DFT results

When La5Cu4P4O4Cl2 (space group I4/mmm, no. 139) is calculated with DFT (r2SCAN), the small-sphere absorption in water over the 400–700 nm range is 11 μm²/μm³ and the small-sphere absorption in water over the 700–1350 nm range is 4.5 μm²/μm³.